DFT results

[r2SCAN meta-GGA] Cl4 In1 Na2 Tl1 (P2/m) (remark: doubtful): directionally averaged hole effective mass (harmonic mean) = 1.169 mₑ
[HSE06 hybrid DFT] Zr2WIn (P4/mmm): mean atomic volume = 20 Å3/atom
[HSE06 hybrid DFT] Ga1 O6 Y3 (Cmc21) (remark: without LO-TO splitting): highest optical phonon frequency at Γ = 685 1/cm
[vdW-DF3-opt2] Cr8 Mo1 (I4/mmm): D(E) averaged from about 0.2 eV below to about 0.2 eV above EF = 0.690 states/eV per atom
[r2SCAN+D3(BJ)-ATM] C1 Ga3 N3 Sn1 (Pm): lowest ω_opt(Γ) (< 0 if imaginary) = 113.2 1/cm
[DFT (PBEsol)] MnFePtAl (F-43m): net spin moment = 1.0 Bohr magnetons per atom
[DFT (PBEsol)] In1 La1 O1 Y2 (P4/mmm): lowest ω_opt(Γ) (< 0 if imaginary) = 82.59 1/cm, ρph(300 K) in the ab plane = 25.82 uOhm cm, λep = 0.367, electron MFP at room temperature = 6.481 nm
[PET-OMat-S (machine-learned potential)] Hg2 Mg2 Te5 Zn1 (R3m) (remark: without LO-TO splitting): highest optical phonon frequency at Γ = 258 1/cm
[HSE06 hybrid DFT] Al1 Ga1 Na2 S4 (I-4): calculated E_gap = 4.3 eV
[DFT (PBEsol)] K3 La3 S3 Se1 Te2 (Cm): calculated smallest valence-to-conduction band gap at the same k-point = 2.154 eV
[r2SCAN+D4] Al1 As2 In5 P4 (P3m1): directionally averaged hole effective mass (harmonic mean) = 0.182 mₑ
[DFT-LDA] S1 Se1 Zr1 (P63mc): formation energy from the elements = -1.5 eV atom⁻¹
[HSE06 hybrid DFT] Ag1 Cs1 K1 Sb1 (P21/m), (001) in-plane biaxial strain of -3.6%, no out-of-plane cell relaxation: calculated smallest valence-to-conduction band gap at the same k-point = 1.653 eV, energy relative to the unstrained structure = 11.76 meV per atom, half-trace of the in-plane stress tensor (compression negative) = -1.486 GPa
[r2SCAN+SOC] Ag2 Cu1 Mo2 (I4mm): D(E) averaged from about 0.2 eV below to about 0.2 eV above EF = 0.653 states/eV per atom
[r2SCAN+D3(BJ)] Nb8 Tl1 (Fmmm): D(E) averaged from about 0.2 eV below to about 0.2 eV above EF = 0.887 states/eV per atom
[DFT-LDA] K2 O6 W1 Zr1 (Fm-3m): formation energy from the elements = -2.9 eV atom⁻¹